Computed values

gaseous Pt(PF3)2 (name: bis(trifluorophosphine)platinum) was studied in binary-encounter-Bethe (BEB) theory on G0W0 levels//ωB97X-D3(BJ) (remark: not checked against measurements), where its total electron impact ionisation cross-section at 10 eV equals 0.240 Å², its total electron impact ionisation cross-section at 12 eV equals 1.23 Å², its total electron impact ionisation cross-section at 15 eV equals 2.77 Å², its total electron impact ionisation cross-section at 20 eV equals 5.64 Å², its total electron impact ionisation cross-section at 30 eV equals 11.2 Å² and its total electron impact ionisation cross-section at 50 eV equals 16.5 Å².
gaseous Te2 (name: ditellurium) was studied in binary-encounter-Bethe (BEB) theory on Hartree-Fock orbitals with an ωB97M-V threshold (remark: not checked against measurements; its ionization threshold is unsure), where its total electron impact ionisation cross-section at 10 eV equals 1.09 Å² and its total electron impact ionisation cross-section at 12 eV equals 2.68 Å².
gaseous PMe2(NHMe) (name: dimethyl(methylamino)phosphine) was studied in binary-encounter-Bethe (BEB) theory on G0W0 levels//ωB97X-D3(BJ) (remark: not checked against measurements), where its total electron impact ionisation cross-section at 10 eV equals 0.421 Å², its total electron impact ionisation cross-section at 12 eV equals 1.16 Å², its total electron impact ionisation cross-section at 15 eV equals 2.74 Å², its total electron impact ionisation cross-section at 20 eV equals 6.43 Å², its total electron impact ionisation cross-section at 30 eV equals 11.6 Å² and its total electron impact ionisation cross-section at 50 eV equals 15.5 Å².
gaseous WH2F2 (name: difluorodihydridotungsten) was studied in binary-encounter-Bethe (BEB) theory on G0W0 levels//ωB97X-D3(BJ) (remark: not checked against measurements; a ground state's spin is unsure), where its total electron impact ionisation cross-section at 10 eV equals 0.120 Å², its total electron impact ionisation cross-section at 12 eV equals 0.365 Å², its total electron impact ionisation cross-section at 15 eV equals 1.09 Å², its total electron impact ionisation cross-section at 20 eV equals 2.84 Å², its total electron impact ionisation cross-section at 30 eV equals 5.40 Å² and its total electron impact ionisation cross-section at 50 eV equals 7.52 Å².
Within binary-encounter-Bethe (BEB) theory on Hartree-Fock orbitals with an ωB97M-V threshold, gaseous MoCl4(OEt) (name: tetrachloro(ethoxo)molybdenum) (remark: not checked against measurements; its ionization threshold is unsure) is found to have a total electron impact ionisation cross-section at 10 eV of 0.0719 Å².
gaseous AlH2(NHtBu) (name: (tert-butylamido)dihydridoaluminium) was studied in binary-encounter-Bethe (BEB) theory on G0W0 levels//ωB97X-D3(BJ) (remark: not checked against measurements), where its total electron impact ionisation cross-section at 10 eV equals 0.118 Å², its total electron impact ionisation cross-section at 12 eV equals 0.601 Å², its total electron impact ionisation cross-section at 15 eV equals 2.57 Å², its total electron impact ionisation cross-section at 20 eV equals 6.90 Å², its total electron impact ionisation cross-section at 30 eV equals 12.8 Å² and its total electron impact ionisation cross-section at 50 eV equals 17.4 Å².
Within binary-encounter-Bethe (BEB) theory on G0W0 levels//ωB97X-D3(BJ), gaseous SnMeCl (name: chloro(methyl)tin) (remark: not checked against measurements) is found to have a total electron impact ionisation cross-section at 10 eV of 0.256 Å², a total electron impact ionisation cross-section at 12 eV of 0.927 Å², a total electron impact ionisation cross-section at 15 eV of 2.65 Å², a total electron impact ionisation cross-section at 20 eV of 5.59 Å², a total electron impact ionisation cross-section at 30 eV of 9.11 Å² and a total electron impact ionisation cross-section at 50 eV of 11.3 Å².
gaseous Ta(allyl)Cl4 (name: (allyl)tetrachlorotantalum) was studied in binary-encounter-Bethe (BEB) theory on G0W0 levels//ωB97X-D3(BJ) (remark: not checked against measurements), where its total electron impact ionisation cross-section at 10 eV equals 0.0626 Å², its total electron impact ionisation cross-section at 12 eV equals 0.690 Å², its total electron impact ionisation cross-section at 15 eV equals 3.95 Å², its total electron impact ionisation cross-section at 20 eV equals 10.3 Å², its total electron impact ionisation cross-section at 30 eV equals 18.8 Å² and its total electron impact ionisation cross-section at 50 eV equals 25.2 Å².
Within binary-encounter-Bethe (BEB) theory on G0W0 levels//ωB97X-D3(BJ), gaseous SnEtCl2 (name: dichloro(ethyl)tin) (remark: not checked against measurements) is found to have a total electron impact ionisation cross-section at 10 eV of 0.132 Å², a total electron impact ionisation cross-section at 12 eV of 0.650 Å², a total electron impact ionisation cross-section at 15 eV of 2.98 Å², a total electron impact ionisation cross-section at 20 eV of 7.23 Å², a total electron impact ionisation cross-section at 30 eV of 12.8 Å² and a total electron impact ionisation cross-section at 50 eV of 16.7 Å².
Within binary-encounter-Bethe (BEB) theory on G0W0 levels//ωB97X-D3(BJ), gaseous La(OMe)3 (name: trimethoxolanthanum) (remark: not checked against measurements) is found to have a total electron impact ionisation cross-section at 10 eV of 0.244 Å², a total electron impact ionisation cross-section at 12 eV of 1.54 Å², a total electron impact ionisation cross-section at 15 eV of 3.62 Å², a total electron impact ionisation cross-section at 20 eV of 8.09 Å², a total electron impact ionisation cross-section at 30 eV of 14.4 Å² and a total electron impact ionisation cross-section at 50 eV of 20.0 Å².
gaseous Si(SiCl3)Cl (name: chloro(trichlorosilyl)silicon) was studied in binary-encounter-Bethe (BEB) theory on G0W0 levels//ωB97X-D3(BJ) (remark: not checked against measurements), where its total electron impact ionisation cross-section at 10 eV equals 0.191 Å², its total electron impact ionisation cross-section at 12 eV equals 0.669 Å², its total electron impact ionisation cross-section at 15 eV equals 3.25 Å², its total electron impact ionisation cross-section at 20 eV equals 8.34 Å², its total electron impact ionisation cross-section at 30 eV equals 14.8 Å² and its total electron impact ionisation cross-section at 50 eV equals 19.5 Å².
gaseous As(NH2)(OtBu)2 (name: aminobis(tert-butoxy)arsine) was studied in binary-encounter-Bethe (BEB) theory on G0W0 levels//ωB97X-D3(BJ) (remark: not checked against measurements), where its total electron impact ionisation cross-section at 10 eV equals 0.141 Å², its total electron impact ionisation cross-section at 12 eV equals 1.05 Å², its total electron impact ionisation cross-section at 15 eV equals 4.17 Å², its total electron impact ionisation cross-section at 20 eV equals 11.6 Å², its total electron impact ionisation cross-section at 30 eV equals 22.5 Å² and its total electron impact ionisation cross-section at 50 eV equals 31.6 Å².
gaseous FeCpCl (name: chloro(cyclopentadienyl)iron) was studied in binary-encounter-Bethe (BEB) theory on G0W0 levels//ωB97X-D3(BJ) (remark: not checked against measurements), where its total electron impact ionisation cross-section at 10 eV equals 0.229 Å², its total electron impact ionisation cross-section at 12 eV equals 1.06 Å², its total electron impact ionisation cross-section at 15 eV equals 3.11 Å², its total electron impact ionisation cross-section at 20 eV equals 6.89 Å², its total electron impact ionisation cross-section at 30 eV equals 12.4 Å² and its total electron impact ionisation cross-section at 50 eV equals 17.1 Å².